compound & method & remark & Hirshfeld charge on the Ni in the product [e] \\
\hline
gas-phase SiH2Cl2 activation by NiCl2 through oxidative addition to yield NiH(SiHCl2)Cl2 & ωB97X-D3(BJ) & spin-contaminated; a species has a lower, rearranged form; a species is a high-lying singlet, not what would really form & 0.14 \\